DFT results

Mg6Pd5Sn (space group C2/m), neutral V_Pd (site 3 of 3), 24-atom simulation cell, with respect to the elemental phases by PET-OMAD-S (machine-learned potential) (remark: doubtful: it relaxed to a cell whose proportions differ from the given one's by over 8%) => formation energy 1.54 eV
Pb4SnS5 (space group C2/m), neutral Sn_Pb (site 1 of 2), 30-atom simulation cell, with respect to the elemental phases by r2SCAN+rVV10 => formation energy 0.51 eV
MgAg2Cu (space group I4/mmm) by GGA-PBEsol => elastic constant C13 91.01 GPa, elastic constant C33 114.1 GPa, elastic constant C44 57.54 GPa, polycrystalline Poisson's ratio ν (Hill average) 0.352, polycrystalline longitudinal sound velocity 4.247 km s⁻¹, aggregate shear-wave velocity VS 2.031 km s⁻¹
WSnS2Se2, Te_Se (2-fold site) in a sheet, 25% Te doping by HSE => mean density of states in a window of roughly ±0.4 eV centred on EF 0.256 states/eV per atom
Sc3S2(0001) surface (space group R-3c), 11.7-Å-thick slab by mBEEF (remark: doubtful: it includes the strain energy of another functional's geometry) => surface energy γ 1.11 J/m2
ZrTi2In5 (space group I4/mmm) by GGA-PBEsol => elastic constant C33 158.7 GPa, elastic constant C44 65.78 GPa, polycrystalline Poisson's ratio ν (Hill average) 0.254, polycrystalline longitudinal sound velocity 4.690 km s⁻¹, aggregate shear-wave velocity VS 2.695 km s⁻¹, Debye characteristic temperature from elastic data 328.1 K
Rh4Ni (space group R-3m) by MACE-MPA-0 (machine-learned potential) => enthalpy of formation 0.03 eV/atom
Mg4Pt3(0001) surface (space group R-3m), 21.2-Å-thick slab by r2SCAN+SOC => vacuum work function 3.32 eV
Y2NiGe6 (space group Amm2) by LDA => mean density of states in a window of roughly ±0.2 eV centred on EF 0.268 states/eV per atom
MgYZn (space group P-62m) by vdW-DF-cx => mean density of states in a window of roughly ±0.2 eV centred on EF 0.800 states/eV per atom
InAuSb2(11-20) surface (space group P3m1), 4.3-Å-thick slab by GGA-PBEsol => vacuum work function 4.86 eV
Sr4ZnCdO6 (space group C2/m) by AM05 (remark: doubtful: it includes the strain energy of another functional's geometry) => Sr2ZnO3–Sr2CdO3 mixing energy (Immm endmembers as reference) -2.318 meV per atom
La2AgSn2 (space group P4/mbm), (100) surface, 7.6 Å film by r²SCAN => vacuum work function 2.69 eV
CrCo2 (space group Cmcm) by GGA-PBEsol => enthalpy of formation -0.02 eV/atom
CoPt6Ni5 (space group P4/mmm) by GGA-PBEsol => mean density of states in a window of roughly ±0.4 eV centred on EF 1.420 states/eV per atom, spin polarization near the Fermi level -40.34 %, maximum local spin moment 1.974 Bohr magnetons
FrNa2Cu3P2 (space group R-3m), neutral P_Cu, simulation box of 32 atoms by HSE => calculated width of the largest electronic gap close to EF 0.687 eV, calculated occupied-unoccupied gap 0.000 eV
OsRu8As6 (space group R-3) by LDA (remark: doubtful: it includes the strain energy of another functional's geometry) => Ru3As2–Os3As2 mixing energy (P-3m1 endmembers as reference) 0.162 meV per atom
Cd2P3I(010) surface (space group C2/c), 9.3-Å-thick slab by BEEF-vdW => VBM depth below vacuum 4.72 eV
NaNpCO5 (space group Pmn21), neutral V_O (site 4 of 4), 32-atom simulation cell, with respect to the elemental phases by GGA-PBEsol => formation energy 4.74 eV
BiAs3Se6 (space group P21/m), (010) surface, 7.7 Å film by WC (remark: doubtful: it includes the strain energy of another functional's geometry) => surface energy γ 0.43 J/m2
BaPt4Al6 (space group P-6m2), neutral Al_i, 33-atom simulation cell, with respect to the elemental phases by PET-MAD-S 1.6 (machine-learned potential) => formation energy 2.12 eV
LiYbCu2P2(10-10) surface (space group P-3m1), 13.6-Å-thick slab by SevenNet-0 (machine-learned potential) => surface energy γ 1.27 J/m2
Cu6Zn5Ge (space group P2/m), Ni_Cu (next to 4 Cu, 2 Ge and 6 Zn), 1 out of 12 by SevenNet-0 (machine-learned potential) => substitution energy -0.47 eV
La2Sc3 (space group R-3m) by PET-OMat-S (machine-learned potential) => bulk modulus B0 36 GPa